Calculated properties

## NaCuC2 (space group P4/mmm)
HSE06 hybrid DFT results
calculated bandgap energy: 2.20 eV

## PdTeSe (space group P3m1)
HISS results
calculated bandgap energy: 0.00 eV

## AlSb (space group P63/mmc), -1% (0001) biaxial strain
HSE06 hybrid DFT results
calculated bandgap energy: 0.00 eV
experiment: unstrained AlSb (F-43m): band gap = 1.58 eV (indirect)

## Ni3Pt (space group R-3m), [1-100]–[0001] shear strain: +3%
HSE06 hybrid DFT results
remark: doubtful: the cell isn't fully relaxed
calculated bandgap energy: 0.00 eV